DFT results

When KCu2Se2 (space group I4/mmm, #139) is calculated with r2SCAN, the superconducting temperature at other mu star (0.10) is 0.00 K and the superconducting temperature at other mu star (0.16) is 0.00 K.
When α-aluminum is calculated with r2SCAN, the mean linear thermal expansion (1000 K) is 19.1 ppm/K.
We ran r2SCAN and r2SCAN+rVV10 on Bi6GeTe10 (space group R-3m, #166) and found that its electronic permittivity is 26.3, its refractive index is 5.13, its birefringence is 1.017, its reflectance below the gap is 0.454, its electronic polarisability is 123 Å³ per formula unit and its highest polar longitudinal frequency is 152 cm-1.
We ran r2SCAN on MgZn7O8 (space group Cm) and found that its rms displacement along one axis at 0 K (Mg) is 0.050 Å, its rms displacement along one axis at 0 K (Zn) is 0.043 Å and its rms displacement along one axis at 0 K (O) is 0.054 Å.
We ran r2SCAN and HSE06 on BaCuTe2O7 (space group Ama2, #40) and found that its strongest infrared line is 401 cm-1, its strongest infrared line's intensity is 1056 km/mol, its total infrared intensity is 7750 km/mol and its highest polar longitudinal frequency is 787 cm-1.
When Na4ReN3 (space group Cc) is calculated with r2SCAN, the energy above hull is 0.0 meV/atom, the cohesive energy is 3.70 eV/atom, the density is 4.07 g/cm³ and the formation energy with spin-orbit coupling is -0.419 eV/atom.
When β-lithium orthovanadate (T = 600 K) is calculated with r2SCAN, the lattice thermal conductivity is 7.3 W/(m K), the isotopically pure lattice thermal conductivity is 7.3 W/(m K), the lattice thermal conductivity in 100 nm grains is 5.9 W/(m K), the lattice thermal diffusivity is 2.0 mm²/s, the isochoric heat capacity is 3.57 MJ/(m³ K) and the heat capacity weighted anharmonic linewidth percent of frequency is 3.9.
We ran r2SCAN on YS2 (space group C2/m) (at 300 K) and found that its lattice thermal conductivity within one 100 nm grain (a) is 6.0 W/(m K), its lattice thermal conductivity within one 100 nm grain (b) is 4.8 W/(m K) and its lattice thermal conductivity within one 100 nm grain (c) is 5.1 W/(m K).
When BaCrSi4O10 (space group P4/ncc, #130) is calculated with r2SCAN+U, the energy above hull is 6 meV/atom and the density is 3.33 g/cm³.
When half-Heusler TiNiGe (space group F-43m, #216) is calculated with r2SCAN (remark: without LO-TO splitting), the top optical phonon is 286 cm⁻¹.
When BaIr2P2 (space group I4/mmm, #139) is calculated with r2SCAN, the phonon energy below which half of the resistivity at 77 K lies is 9.5 meV.
We ran r2SCAN with spin–orbit coupling on free holes in thallium(I) carbonate (space group C2/m, #12) and found that its Seebeck coefficient at 900 K (doping 1e+18 per cm³) is 782 μV/K, its Seebeck coefficient at 900 K (doping 1e+19 per cm³) is 584 μV/K, its Seebeck coefficient at 900 K (doping 1e+20 per cm³) is 386 μV/K and its Seebeck coefficient at 900 K (doping 1e+21 per cm³) is 194 μV/K.